First-principles data

| Formula | Theory | Remark | Result |
|---|---|---|---|
| cubic LaS(100)/cubic CaSe(100) interface | r²SCAN+rVV10 | - | shortest interfacial contact distance 2.87 Å; interface dipole -0.587 eV |
| Li deposited on CdTe(001) | r²SCAN with HSE06 band edges | this method failed a lab check: a barrier's change between two contacts on one III–V crystal; this method failed a lab check: a barrier's change between two nitrides or other such compounds on Si or Ge | electron barrier height -0.555 eV; hole barrier height 1.80 eV |
| cementite-type Cr3C(010)/δ-Ni2Si(101) interface | r²SCAN+rVV10 | - | separation work 5.13 J/m²; shortest interfacial contact distance 2.25 Å; contact potential Vc -0.781 eV |
| NaCl-type NdSb(100)/hexagonal InGaO3(10-12) Schottky contact | r²SCAN+rVV10 with HSE06 band edges | this method failed a lab check: a barrier's change between two metals on one substrate; 4f levels left out | electron barrier height -0.331 eV; hole barrier height 3.63 eV |
| rhombohedral Al2O3(0001)/hexagonal MoTe2(0001) heterostructure | r²SCAN+rVV10 with HSE06 band edges | - | barrier height for holes going from Al2O3 to MoTe2 -1.89 eV; barrier height for electrons going from MoTe2 to Al2O3 5.10 eV |
| antifluorite Li2O(111)/tetragonal SnO2(101) heterostructure | r²SCAN+rVV10 with HSE06 band edges | - | barrier height for holes going from Li2O to SnO2 1.77 eV; barrier height for electrons going from SnO2 to Li2O 5.59 eV |
| monolayer α-In2Se3 (octahedral In down) on 1T-TaS2 | r²SCAN+rVV10 with HSE06 band edges | this method failed a lab check: a barrier's change between two contacts, against spectra | electron barrier height 0.0142 eV; hole barrier height 1.52 eV |
| Fd-3m C(111) on P63/mmc BaAgP(0001) | r²SCAN+rVV10 | - | shortest interfacial contact distance 2.64 Å |
| Ba2P2O7 on top of GaN | r²SCAN with hybrid band edges | a learned potential made the glass; this method failed a lab check: barrier for electrons | barrier height for electrons going from GaN to Ba2P2O7 2.40 eV |
| tetragonal NiF2(101)/hexagonal BaNiO3(10-10) interface | r²SCAN+rVV10 | - | separation work 0.802 J/m²; shortest interfacial contact distance 2.13 Å; interface dipole 2.21 eV |
| cubic YZn(110)/cubic BaO(100) interface, lattice match 2 | r²SCAN+rVV10 | - | shortest interfacial contact distance 2.16 Å; interface dipole 2.92 eV |
| P-6m2 WN(10-10) on P42/ncm AuI(001) | r²SCAN+rVV10 | this method failed a lab check: work of separation | separation work 0.321 J/m² |
| ZnO/Mg0.0625Cd0.0625Zn0.875O on ZnO(10−10) | HSE06 with spin–orbit coupling | - | barrier height for electrons going from ZnO to Mg0.0625Cd0.0625Zn0.875O -0.0675 eV; calculated energy gap of ZnO 2.47 eV; calculated energy gap of Mg0.0625Cd0.0625Zn0.875O 2.44 eV |
| cubic C(100)/orthorhombic SrH2(100) interface, lattice match 2 | r²SCAN+rVV10 | - | shortest interfacial contact distance 1.11 Å |
| tetragonal CuGaS2(110)/cubic Xe(110) heterostructure | r²SCAN+rVV10 with HSE06 band edges | - | barrier height for holes going from CuGaS2 to Xe 2.09 eV; barrier height for electrons going from Xe to CuGaS2 -2.69 eV |
| orthorhombic Ti6Ge5(010)/hexagonal AlN(10-10) interface | r²SCAN+rVV10 | - | shortest interfacial contact distance 2.03 Å; interface dipole 0.213 eV |